Computed values

GdTaO4 (space group P2/c), point defect Ge_Ta, 1 in 4 by DFT-PBEsol → substitution energy 6.47 eV
orthorhombic TiPd martensite, point defect Zr_Ti, 1 in 16 by DFT-PBEsol → substitution energy -0.03 eV
PdAl2 (space group Fm-3m), point defect Sc_Al, 1 in 16 by AM05 (remark: doubtful: it includes the strain energy of another functional's geometry) → substitution energy 0.10 eV
Ga4Al3P7 (space group R3), point defect As_P (site 3 of 3), 1 in 21 by rev-vdW-DF2 (remark: doubtful: it includes the strain energy of another functional's geometry) → substitution energy 0.25 eV
YNiP2 (space group I-4m2), point defect As_P, 1 in 18 by PET-OMat-S (machine-learned potential) → substitution energy 0.46 eV
ordered MoS1.5Te0.5 (space group P-3m1), point defect Br_Te, 1 in 6 by rev-vdW-DF2 → substitution energy 0.08 eV
LiSbS (space group P21/m), O substituting for S, 1 in 8 by DFT-HSE06 → substitution energy -0.88 eV
AgAlSiS4 (space group I-4), point defect Ni_Al, 1 in 5 by DFT-r2SCAN → substitution energy 3.06 eV
CaMg6Cu6 (space group C2/m), point defect Zn_Cu (site 2 of 2), 1 in 12 by DFT-HSE06 → substitution energy -0.17 eV
PtBr2I2 (space group C2/m), point defect Te_Br, 1 in 10 by HSE06+D3(BJ) → substitution energy 1.50 eV
Ti3AgCu4 (space group Pmm2), point defect Au_Ag, 1 in 4 by optB88-vdW (remark: doubtful: it includes the strain energy of another functional's geometry) → substitution energy -0.73 eV
calcium titanate-type MgAl2O4, point defect H_O (next to 4 Al), 1 in 40 by r2SCAN+D3(BJ)-ATM → substitution energy 8.02 eV
Cd3Ga2HfO8 (space group P1), point defect Al_Cd (site 3 of 3), 1 in 6 by SevenNet-l3i5+D3(BJ) (machine-learned potential) → substitution energy -4.59 eV
ordered Mg0.5Zn0.5O (space group P3m1), point defect Al_Zn, 1 in 9 by DFT-r2SCAN → substitution energy -2.37 eV
ScRhGe (space group Pnma), point defect Hf_Sc, 1 in 8 by DFT-r2SCAN → substitution energy 0.43 eV
Sr3Al2Sn4 (space group C2/m), Ga substituting for Al, 1 in 6 by WC (remark: doubtful: it includes the strain energy of another functional's geometry) → substitution energy -0.12 eV
MnGaGe (space group P4/nmm), point defect Co_Ge, 1 in 8 by PET-OMat-S (machine-learned potential) → substitution energy 0.47 eV
RhPd4Zn5 (space group P4/mmm), point defect Ga_Zn (site 1 of 3), 1 in 20 by DFT-r2SCAN → substitution energy -0.02 eV
La3CuGeS7 (space group P6_3), point defect Bi_S (site 2 of 3), 1 in 14 by r2SCAN+D3(BJ)-ATM → substitution energy 4.46 eV
orthorhombic SrHfO3 (space group Pnma), point defect Bi_Hf, 1 in 8 by PET-OMat-S (machine-learned potential) → substitution energy 8.56 eV
ScSbNi2O6 (space group R3), point defect Ge_Ni (site 2 of 2), 1 in 8 by DFT-r2SCAN → substitution energy 1.84 eV
ordered In0.6Al0.4Sb (space group R3m), point defect Si_Al (site 2 of 2), 1 in 8 by DFT (LDA) (remark: doubtful: it includes the strain energy of another functional's geometry) → substitution energy 1.32 eV
RuIr2Si2 (space group P-3m1), point defect Au_Ir, 1 in 12 by PET-MAD-S 1.6 (machine-learned potential) → substitution energy 0.75 eV
Ca2RuZn3 (space group R-3m), point defect Zr_Ca, 1 in 8 by DFT-HSE06 → substitution energy -0.01 eV